| Compound | System | Functional | Remark | Infrared intensity (per cell, field normal to the surface) [km/mol] |
|---|---|---|---|---|
| SiO2(101) (α-cristobalite, 4.9 single silanols/nm²) | band of the antisymmetric N-C stretch of CH3 bonded to N (3 modes per cell) at the reacting site after the step Zn-O-H* + Hf(NMe2)4 → Zn-O-Hf(NMe2)3* + HNMe2 (earlier: ZnMe2 binds at O-H and loses Me as CH4, then H2O replaces the grafted group's Me with OH, releasing CH4), cell area 1.6 nm² | r2SCAN+rVV10 | not checked against measurements; the product may have lower forms | 41 |